crystal; symmetry; case; theory; remark; ΔE relative to the R-3 ordered structure (25% unlike pairs) [meV per atom]
CdSnO3; R-3; R-3-type order, 62% pairs of dissimilar atoms; HISS; doubtful: it includes the strain energy of another functional's geometry; 157.4
ZnTiO3; R-3; R-3-type order, 38% pairs of dissimilar atoms; hybrid DFT (HSE06); -; 31.38